DFT results

Formula, Case, Method, Remark, A_iso(¹¹⁵In) [MHz], ¹¹⁵In dipolar hyperfine coupling T (A∥ = A_iso + 2T) [MHz]
cubic In2O3, "N–Zn defect pair (N_O–Zn_In), charge +3, spin 1/2, on the In site with 6 O at a mean 2.19 Å, about C1 symmetry, nucleus: In with 6 O at 2.10 to 2.24 Å, 3.03 Å from the atom with the most spin", HSE06, the isotropic part lacks core polarization, 104, 6.44